Calculations on PbTcBr6 (C2/m) with r²SCAN+rVV10 shifted to the HSE06 gap yield a calculated onset above band gap of 0.04 eV, an onset of direct absorption at 10 per μm of 2.41 eV, a direct absorption at 589 nm of 0.00 per μm and an efficiency of an ideal solar cell 0.5 μm thick by direct absorption of 14.7 %.
With r²SCAN+rVV10 shifted to the HSE06 gap, we obtain for LuBiSe3 (R3m) a calculated onset above band gap of 0.15 eV, an onset of direct absorption at 10 per μm of 2.30 eV, a direct absorption at 589 nm of 5.5 per μm and an efficiency of an ideal solar cell 0.5 μm thick by direct absorption of 26.5 %.
With r²SCAN shifted to the HSE06 gap, we obtain for Ca₃C₃Se (P3m1, trigonal) a calculated onset above band gap of 0.24 eV, an onset of direct absorption at 10 per μm of 2.71 eV, a direct absorption at 589 nm of 0.00 per μm and an efficiency of an ideal solar cell 0.5 μm thick by direct absorption of 14.2 %.
With r²SCAN shifted to the HSE06 gap, we obtain for MgSn₂O₃ (Pnma, orthorhombic) a calculated onset above band gap of 0.41 eV, an onset of direct absorption at 10 per μm of 2.61 eV and an efficiency of an ideal solar cell 0.5 μm thick by direct absorption of 16.5 %.